compound  space group  system  method  remark  substitution energy E_sub [eV]
RbPO3  P2_1/c  substitutional potassium impurity at the rubidium site, 1 of 8 replaced  hybrid DFT (HSE06)  -  0.0
Ti3Cu2Ga  P4/mmm  substitutional mercury impurity at the gallium site, 1 of 4 replaced  r2SCAN+SOC  -  1.2
Ba2LaNbO6  C2/m  Ir substituting for Nb, 1 in 4  hybrid DFT (HSE06)  doubtful: two programs disagree under PBEsol  7.7
Sr3MgO  Pm-3m  substitutional fluorine impurity at the oxygen site, 1 of 8 replaced  hybrid DFT (HSE06)  doubtful: it includes the strain energy of another functional's geometry  -0.3
LaCuS2  P2_1/c  substitutional tellurium impurity at the sulfur site (3-fold site), 1 of 16 replaced  r2SCAN+SOC  doubtful: it includes the strain energy of another functional's geometry  1.2
Ca3Pt6PdB2  C2/m  substitutional copper impurity at the platinum site, 1 of 18 replaced  PET-MAD-S 1.6 (machine-learned potential)  -  1.2
InSb2S4F  -  substitutional magnesium impurity at the antimony site (5-fold site) in a sheet, 1 of 8 replaced  DFT (r2SCAN)  -  -1.5
Ga4Al2PAs5  R3  substitutional germanium impurity at the phosphorus site, 1 of 4 replaced  vdW-DF3-opt1  doubtful: it includes the strain energy of another functional's geometry  1.3